First-principles data

When Cd3MgTe4 [R3m] is calculated with DD-RSH-CAM, the calculated band gap is 2.19 eV.

When KIrS2 [P-3m1] (on the lattice of KIrSe2) is calculated with AM05, the calculated band gap is 1.05 eV.

We ran SG4 on PbHgAg2Te4 [I-42m] and found that its calculated band gap is 0.00 eV.

We ran r2SCAN+rVV10 on Sn3S4Te2 [P3m1] and found that its calculated band gap is 0.00 eV.